Task: estimate the rev-vdW-DF2 result for methanol adsorbed on clean TiC(100) (coverage 0.82 × 10¹⁴ cm⁻², molecular state) (remark: the same calculation in r2SCAN+rVV10 missed its lab check).
Answer: E_slab+ads − E_slab − E_ads,free -0.74 eV

Q: What does r²SCAN with semicore states give for an In atom (bonded to 5 O at 2.05 to 2.24 Å) in amorphous indium gallium zinc oxide with an atomic ratio of In:Ga:Zn = 1:3:2 (defect-free, melt-quenched sample 8) (remark: such values missed their lab check, which had only other elements; a learned potential made the glass; the sign means little, as η is near 1)?
A: The C_Q (e²qQ/h) of ¹¹⁵In is 253 MHz.

Task: estimate the r²SCAN+rVV10//rev-vdW-DF2 result for the splitting of surface-bound CH₃OH into surface-bound CH₃O and one hydrogen adatom on the silicon/titanium-terminated (131) face of C54 TiSi₂ (a-axis shortest, c-axis longest) (remark: not checked against measurements).
Answer: ΔE_r (each adsorbed species calculated separately) -0.66 eV

Q: What does DD-PBE0 give for interstitial H in a non-crystalline In-Hf-Zn mixed oxide (In:Hf:Zn = 3:1:2 by moles of metal) (145-atom supercell, sample 1) (remark: a learned potential made the glass; not checked against measurements)?
A: The (+1/-1) transition level below the conduction band minimum (most stable site for each charge state, hydride only for charge -1) is -0.13 eV and the (+1/-1) charge transition level below the conduction band minimum, between the most stable site of each charge state is 0.26 eV.

Task: estimate the r²SCAN-D4//rev-vdW-DF2 result for the sublimation Al2(C7H16NO)2(tBu)4(s) → Al2(C7H16NO)2(tBu)4(g) (C7H16NO has SMILES CC(C)(C)NCCC[O-]) (molecular crystal, space group C2/c, 4 formula units per primitive cell, hypothetical packing copied from the Ga analogue, an ordered model of a disordered crystal) (remark: the same calculation in rev-vdW-DF2 missed its lab check on differences between like compounds).
Answer: sublimation energy excluding zero-point and thermal contributions 163.3 kJ/mol, subl. enthalpy (298 K, ΔE_static − 2RT approximation) 158.3 kJ/mol and D4 dispersion correction to the static sublimation energy 115.6 kJ/mol

Q: What does r²SCAN+rVV10 give for monolayer AlInSSe₂ in the α-In₂Se₃ structure (bottom to top: Se-Al-S-In-Se) (the polar form is the one with its fourfold metal below, uniform polarization reversal at fixed lattice, at the transition state) (remark: not checked against measurements)?
A: The largest In-Se separation within the 4-atom coordination shell of In is 2.62 Å.

Q: What does HSE give for V_O defect in the interface region of Al₂O₃ on Ge(001) (6.0 Å from the lower Ge(001) interface (interface 2) into the amorphous Al₂O₃, bonded to 3 Al atoms) (remark: one site in one model)?
A: The total spin moment in charge state +1 is 1 Bohr magnetons, the shortest distance between Al atoms on opposite sides of the vacancy, charge state +1 is 3.45 Å and the maximum Hirshfeld spin moment on a single atom (Al), charge state +1 is 0.43 Bohr magnetons.

Q: What does harmonic transition-state theory on r²SCAN+rVV10//rev-vdW-DF2 give for the reaction Mo(C6H6)2* → Mo(C6H6)* + C6H6* on Mo(110) precovered with 9.1 NH per nm² (1.75 nm² cell) (remark: the same calculation in rev-vdW-DF2 missed its lab check on clean surfaces' barriers; the layer has a lower arrangement that the search missed; the barrier may be too high, as the path starts above the reactants' lowest state; the saddle has no imaginary mode on a rigid slab; any barrier to entering the layer is left out; DFT didn't follow the whole path; may be too fast, as any rise to the separated fragments isn't counted)?
A: The log10 γ (reaction probability per gas-phase collision with the surface, no blocking by the layer, 300 °C) is -0.3.

Q: What does r²SCAN+rVV10 give for one N2 molecule in InGaZnO₄ glass (bottleneck geometry for a single cell: centre to nearest atom of the empty glass 0.66 Å, shortest guest–glass separation N···Zn 2.24 Å) (remark: not checked against measurements; a learned potential made the glass; bonds of the glass change; one of the path's saddles is unconfirmed, so the barrier may be too low; a lower path may be missing)?
A: The overall permeation barrier along the optimal minimum-energy path (MEP) through the glass, referenced to the isolated gas species is 3.57 eV, the migration barrier from the lowest-energy site to the highest saddle point on the most favorable path through the glass is 2.45 eV and the zero-point energy (ZPE) correction to the energy barrier for permeation is 0.05 eV.

Task: estimate the r²SCAN+rVV10 result for the band of the Mo-Cl stretch of Cl bonded to Mo (one mode per cell) at the reacting site after the step MoO2Cl2 → MoO2Cl* + Cl* on p(2×2) buckled-dimer reconstruction of clean Ge(100) (1.3 nm² surface cell) (remark: the product may have lower forms).
Answer: average length of the stretching bonds 2.260 Å and k_∥ (Cartesian, interatomic, along the bond) 14.2 eV/Å²

Task: estimate the rev-vdW-DF2 result for SiHCl₃* on NbSi₂(10-12) (Si-terminated) with 16.3 F per nm² pre-adsorbed (supercell area of 1.53 nm²) (remark: the surface itself rearranges; the layer has a lower arrangement that the search missed; may include a further rebuilding of the surface).
Answer: adsorbate net charge from Bader charge analysis 0.03 e, adsorbate-induced work function change -0.17 eV and top harmonic vibrational frequency of the adsorbed species 2235 cm-1

Q: What does PBE0-D3(BJ) on r²SCAN+rVV10 geometries give for one Ar atom in amorphous Si₄₄O₆₆ cell representing SiOₓ at x = 1.5 (remark: not checked against measurements; the glass is a bond-switching model)?
A: The solution energy at the most stable site (relative to the free gas, negative if bound, median of 5 cells) is -0.21 eV.

Q: What does r²SCAN+rVV10 + transition-state theory with a kT/h prefactor give for a Si dangling bond (backed by three C) near the interface of nitrided SiO2 on the polar faces of 4H-SiC (0.7 Å into the 4H-SiC from interface 1, the Si face, (0001), of 4H-SiC against nitrided SiO2, total charge 0, reaction: Si-H + HCl → Si-Cl + H2) (remark: one path at one site in one model; not checked against measurements)?
A: The log10(k_f/s⁻¹) with zero-point energy correction at 125 °C is 0.3 and the log10(k_f/s⁻¹) with zero-point energy correction at 400 °C is 5.7.

Q: What does rev-vdW-DF2 give for SiBrCl₃* → SiCl₃* + Br* on Si-terminated ZrSi₂(021) (c < a < b) (remark: DFT didn't follow the whole path)?
A: The transition-state Si–Br bond length for the bond being broken is 2.31 Å, the imaginary frequency of the transition state (magnitude, rigid slab) is 83 cm-1, the net Bader charge on the adsorbate in the activated complex is -0.19 e and the ΔZPE‡ (forward) is -0.02 eV.

Q: What does r²SCAN give for an In atom (bonded to 5 O; 3.39 Å from the defect) at an O vacancy (charge +2; the missing O was bonded to 3 In and 1 Zn; nearest metals Zn at 1.3 Å, In at 2.3 Å, In at 2.4 Å, In at 2.9 Å and Zn at 3.2 Å) in amorphous InZnO_x (In/Zn = 5/1) (remark: not checked against measurements; a learned potential made the glass; includes a lasting rearrangement of the glass; without the cell's charged background, about 0.2 eV higher per unit of positive charge; with the core hole its sign may differ)?
A: The initial-state contribution to the In 1s binding energy shift from the average over In atoms in the defect-free film is 0.00 eV and the change in the atom's initial-state In 1s binding energy on introducing the defect is -0.04 eV.

Q: What does r²SCAN give for an O atom (bonded to 1 In and 3 Zn; 2.78 Å from the defect) at an O vacancy holding one H (charge -1; as H on metal; the missing O was bonded to 1 In and 3 Zn; nearest metals Zn at 1.5 Å, Zn at 1.9 Å, In at 2.2 Å, Zn at 2.7 Å and Zn at 2.9 Å) in amorphous InZnO_x (In/Zn = 1/3) (remark: not checked against measurements; a learned potential made the glass; it may ionize in a larger cell; metals trap two of the electrons, and in HSE06 such forms are almost never as stable as charge +1; without the cell's charged background, about 0.2 eV higher per unit of positive charge; with the core hole its sign may differ)?
A: The initial-state contribution to the O 1s binding energy shift from the average over O atoms in the defect-free film is 0.04 eV and the change in the atom's initial-state O 1s binding energy on introducing the defect is -0.44 eV.

Q: What does optB88-vdW on rev-vdW-DF2 geometries give for an ordered monolayer of the amine C6H7N (R-NH2 → RNH2*, R = phenyl) on adsorbate-free Rh(111) surface (remark: not checked against measurements; a small difference, which magnifies errors)?
A: The differential reaction energy per molecule from 3.22 to 4.02 molecules/nm² (negative = favorable) is -0.7 eV.

Task: estimate the r²SCAN result for an interstitial Ag in fluorinated silica glass (SiOF) containing 7% F (E_F halfway between the valence and conduction band edges) (remark: not checked against measurements; the glass is a bond-switching model).
Answer: thermodynamically stable charge state 1 e

Q: What does HSE give for S on O's site next to Sn on Si's site in α-quartz SiO2 (P3221) (charge +3, spin 1/2, about C1 symmetry, nucleus: Sn with 3 O at 1.91 to 2.24 Å and 1 Si at 2.62 Å, part of the defect, 3.54 Å from the atom with the most spin) (remark: the isotropic part lacks core polarization)?
A: The ¹¹⁹Sn isotropic hyperfine parameter is -2.77 MHz and the anisotropic ¹¹⁹Sn hyperfine coupling constant b (A∥ = a + 2b) is -1.81 MHz.

Q: What does HSE06 ΔSCF on r²SCAN geometries give for a Zn atom (with a share of the trapped electrons; neighbours O at 1.91 and 1.98 Å; nearest metal Zn at 2.46 Å; 1.92 Å from the defect) at an O vacancy holding one H (charge -1; as H on metal; the missing O was bonded to 5 Zn; nearest metals Zn at 1.8 Å, Zn at 1.9 Å, Zn at 2.1 Å, Zn at 2.2 Å and Zn at 2.3 Å) in amorphous InZnO_x (In/Zn = 1/2) (remark: not checked against measurements; a learned potential made the glass; it may ionize in a larger cell; metals trap two of the electrons, and in HSE06 such forms are almost never as stable as charge +1; without the cell's charged background, about 0.2 eV higher per unit of positive charge)?
A: The Zn 2p core-level shift (CLS) from the mean Zn binding energy in the pristine film is -0.41 eV.

Q: What does rev-vdW-DF2 give for SiH2Cl2 adsorbed on Ru/Si-terminated CsCl-type RuSi(110) precovered with 6.2 CO per nm² (supercell area of 0.97 nm²) (remark: this method missed its lab check on clean surfaces; an adsorbed state may be short-lived; it may split as it lands)?
A: The adsorption energy relative to that on the clean surface (positive = destabilized) is 0.56 eV.

Q: What does r²SCAN on HSE06 geometries give for a Hf–H defect pair (Hf_Al–Hᵢ) in sapphire (Al₂O₃) (charge -1, spin 1/2, about C1 symmetry, nucleus: O with 4 Al at 1.84 to 1.98 Å, 3.2 Å from the atom with the most spin)?
A: The nuclear quadrupole coupling constant of ¹⁷O is 2.34 MHz and the net unpaired spin inside the atomic Voronoi polyhedron is 0.036 electrons.

Task: estimate the PBEsol on rescaled r²SCAN geometries result for interstitial O in Si₂V (P6₂22) (ground-state site, O source gas: O₂) (remark: not checked against measurements).
Answer: dissolution energy neglecting zero-point vibrations 0.11 eV and E_sol incl. r2SCAN ZPE 0.17 eV

Task: estimate the RPBE result for H transport along the coincidence interface of Mo(110) with TiN(111), N-terminated (14:13 heterointerface supercell, azimuthal angle 0.8°, misfit strain of 0.2% and -2.7% accommodated in TiN) (remark: the same calculation in r2SCAN missed its lab check; an idealized interface).
Answer: Q = E_f + E_m along [-111] (E_f = 0 if no defect must form) 0.66 eV, Q = E_f + E_m along [1-12] (E_f = 0 if no defect must form) 0.66 eV, change in diffusion activation energy from bulk to boundary (direction of lowest activation energy) 0.51 eV and lowest grain-boundary diffusion activation energy relative to bulk, including the segregation energy -0.19 eV

Q: What does r²SCAN give for Zr at the Σ9 (114)[1-10] symmetric tilt grain boundary in fcc Cu (substituting for Cu 1.0 Å from the boundary plane, one solute atom per 1.08 nm²) (remark: this method missed its lab check)?
A: The solute segregation energy, referenced to a substitutional site in bulk Cu (negative values favour segregation) is -0.23 eV.

Q: What does HSE06 on r²SCAN geometries give for an In atom (with a share of the trapped electrons; neighbours O at 2.15, 2.22, 2.23 and 2.39 Å; nearest metal Zn at 2.69 Å; 3.71 Å from the defect) at an O vacancy (charge 0; the missing O was bonded to 3 In and 1 Zn; nearest metals In at 2.2 Å, In at 2.3 Å, Zn at 2.4 Å, Zn at 3.2 Å and Zn at 3.2 Å) in amorphous indium gallium zinc oxide with an atomic ratio of In:Ga:Zn = 2:1:3 (remark: such values missed their lab check, which had only other elements; a learned potential made the glass; it may ionize in a larger cell; includes a lasting rearrangement of the glass)?
A: The C_Q (e²qQ/h) of ¹¹⁵In is -268 MHz and the asymmetry parameter η of the electric field gradient tensor is 0.67.

Task: estimate the r²SCAN+rVV10 result for a surface O atom (bonded to 2 Hf, and to C of the adsorbate; accepting an H bond from O; 0.1 Å below the adsorbate-free surface's top heavy atom) beside intact adsorbed hexafluoroacetylacetone (enol) on hydroxylated monoclinic HfO2(001), with 7.6 bridging OH per nm² (coverage 0.95 per nm²) (remark: at best metastable, as a reacted form is lower).
Answer: smallest bond length d(O–Hf) 2.13 Å, largest bonded O–Hf distance 2.25 Å, O–C bond length to the adsorbate 1.42 Å and r(H···A) as hydrogen-bond acceptor from O–H 2.28 Å

Q: What does GGA-PBEsol give for interstitial S in zincblende AsGa (F-43m) (lowest-energy structure on the migration pathway) (remark: the same calculation in r2SCAN missed its lab check)?
A: The relaxation volume in charge state 0 is 22.0 Å³.

Q: What does rev-vdW-DF2 give for a single P adatom on clean NiSi(010) (Pnma setting with b as the shortest axis) (remark: not checked against measurements; probably depends on the cell's size; the thin slab distorts; the surface is metastable, as it has a lower form)?
A: The energy of adsorption from the free atom (negative for stable adsorption) is -4.781 eV.

Q: What does r²SCAN give for P21/c HfO₂ co-doped with 3.12% La on the cation sublattice and 1.56% H on the anion sublattice (cell and ions relaxed to zero stress, single Hf₃₁LaO₆₃H SQS cell) (remark: not checked against measurements)?
A: The mean electronic dielectric constant is 4.56.

Q: What does PBEsol on r²SCAN+rVV10 geometries give for a wurtzite-structured AlN(0001) thin film with ruthenium (0001) top and bottom electrodes shorted together (8 cation planes thick, hcp Ru strained to fit the film, abrupt single-domain model, with 1/3 H added for each outermost cation at its top interface) (remark: not checked against measurements; sensitive to the k-mesh)?
A: The ΔΦ_Bn (mean of top and bottom interfaces, up minus down polarization) is -0.09 eV.

Task: estimate the RPBE on r²SCAN geometries result for an extra Pt atom in amorphous ZrB2 (relaxed from the largest voids, mean over sites) (remark: the same calculation in r2SCAN missed its lab check; a learned potential made the glass; single hops understate the barrier to diffusion).
Answer: E_m of the easiest single hop 2.13 eV and solution energy at the easiest hop's saddle against bulk Pt 1.34 eV